Computed values

According to PBEsol, the band of the antisymmetric C-H stretch of CH3 bonded to C (the lower in wavenumber of 2 such; one mode per cell) at the reacting site after the step O-MoCl4* + BEt3 → O-MoEtCl3* + BEt2Cl (earlier: MoCl5 binds at O-H and loses Cl as HCl) on hydroxylated α-cristobalite SiO2(101) (single silanols, 4.9 OH/nm²) (supercell cross-section 1.6 nm²) (remark: the product may have lower forms) has an average length of the stretching bonds of 1.107 Å.
At the HSE06 on r2SCAN+rVV10 geometries level, ZrO2 + 12.5 at.% Gd (cation basis), orthorhombic Pbca, antipolar, with 3.12% of O sites empty to balance the dopant charge (coherent with the (111) plane of the polar phase at 0% biaxial strain, in its own most stable orientation, one SQS supercell (Zr28Gd4O62)) (remark: not checked against measurements; a more distorted form of the stress-free polar phase is lower) shows a relative energy with respect to the ferroelectric Pca2_1 film of -12.2 meV per formula unit.
According to transition-state theory on HSE06-D3(BJ)//r2SCAN+rVV10, the reaction CH2* → CH* + H* (decomposition of an adsorbed fragment; the group's H moves to a surface Si atom that is two bonds from its site) bridging the two atoms of one dimer (Si and Si) on otherwise clean Si0.5Ge0.5(001)-2×1, strained to the lattice of Si (−2.0%) (2.36 nm² cell) (remark: r2SCAN+rVV10 missed its lab check on barriers; one random arrangement of the alloy) has a log10 of the rate constant in s⁻¹ at 400 °C of -3.1, a log10 of the rate constant in s⁻¹ at 600 °C of 0.7, a log10 of the rate constant in s⁻¹ at 800 °C of 3.0 and a log10 of the rate constant in s⁻¹ at 1000 °C of 4.7.
At the DD-r2SCAN + one-dimensional multiphonon theory with HSE06 coupling level, a defect pair of a N dopant on an O site and a Zn vacancy defect in ZnO (M_tot = 1 μ_B at q = 0, M_tot = 2 μ_B at q = -1, metastable state at q = 0) (remark: one charge is never the lowest (negative U); may be a broken-symmetry spin state; the carrier changes its orbital on the way; from an extrapolated curve; near or past the s-wave limit, so it only shows fast capture; such values missed their lab check badly, and real capture can be far faster) shows a σ_p (direct multiphonon, 300 K, q = -1) of 1.8e-13 cm².
According to r2SCAN, an O dangling bond (backed by one Ge) with Cl in place of the O near the interface of GeO2 on Ge(001) (a-GeO2 side of interface 2, d = 5.0 Å) (remark: one site in one model; not checked against measurements) has a reaction energy for passivation exchanging atoms with gas-phase Cl2 and O2, Fermi level at mid-gap of Ge, exothermic negative of -1.12 eV.
According to r2SCAN-D4//ωB97X-D3(BJ), the reactant-side complex (gas-phase ligand exchange, Sc(CH3)Br2 + Al(CH3)3 → Sc(CH3)2Br + Al(CH3)2Br) (in the singlet electronic state) (remark: not checked against measurements) has a ΔH(298 K) relative to separated reactants of -174.5 kJ mol⁻¹.
According to transition-state theory on ωB97M-V//r2SCAN+rVV10, the ligand transfer Cl* + H(Me2amd) → Me2amd* + HCl (Me2amd = N,N'-dimethylacetamidinate), which hands Me2amd to a top La atom (originally bonded to 8 Cl) on LaCl3(10-10) facet (1.96 nm^2 surface supercell) (remark: r2SCAN+rVV10 missed its lab check on barriers; a lower path may exist) has a log10 of the rate per vacant site in s⁻¹ for barrier crossing from the gas phase, 1 Torr and 350 °C of -4.1, a log10(k/s⁻¹) from the adsorbed state at 150 °C of -9.9, a log10(k/s⁻¹) from the adsorbed state at 250 °C of -5.5 and a log10(k/s⁻¹) from the adsorbed state at 350 °C of -2.5.
According to r2SCAN, a defect pair of a Ga vacancy defect and H at an interstitial site in GaP (charge -2, C3v symmetry, local vibrational mode: the 3rd highest of 3, mostly of atoms other than the defect's H, in a phonon gap) (remark: its lab check passed, but had no case like this) has a wave number within the harmonic approximation of 268 cm-1 and a harmonic vibrational frequency (64-site supercell, single k-point) of 267 cm-1.
At the r2SCAN+rVV10 level, a shorted capacitor of polar (Pca21) Hf0.5Zr0.5O2 (001) between O-ended RuO2(100) electrodes (8 cation planes thick, ordered alloy, rutile RuO2 strained to fit the film, abrupt single-domain model, polarization counted from cubic fluorite, with 1/2 O removed and 1/2 F added for each outermost cation at its top interface, polarized toward the top interface, planes counted from the interface that the polarization points away from) (remark: not checked against measurements; an electrode reconstructed) shows an average Bader charge of the cations in cation plane 7 of 2.67 e and an average Bader charge of the cations in cation plane 8 of 2.63 e.
At the LC-ωPBE level, V_O near the SiO2/GaN interface on the polar faces of GaN (6.1 Å into the amorphous SiO2 from interface 1, the Ga face, (0001), of GaN against SiO2, total charge 0, reaction: Si-Si + a free H atom → Si• + H-Si, or a bridge of H) (remark: one path at one site in one model; the start is hardly a minimum; not checked against measurements) shows an E_TS − E_IS of 0.03 eV and a reaction energy ΔE_r (E_FS − E_IS) of -2.10 eV.
According to RPBE//r2SCAN+rVV10, the etch reaction CuCl2(s) + 2 PEt3(g) → CuCl2(PEt3)2(g) of bulk CuCl2 [C2/m] (remark: only r2SCAN+rVV10 has a lab check's verdict) has a ΔE_overall per atom removed of -1.28 eV.
According to HSE06, Bi on Ge's site in Ge4Se3S [P-1] (an ordered alloy, on the 2i site with 1 S + 2 Se neighbours at a mean 2.53 Å) (remark: this method missed its lab check) has a highest thermodynamically stable charge state of 1 e and a lowest stable charge state of -1 e.